Na2PbO2 (space group C2/c), on the lattice of Ag2PbO2 by HSE03 → calculated band gap 2.44 eV
HfIn2CdO6 (space group P-6m2) by r2SCAN → volume 13.9 Å³ per atom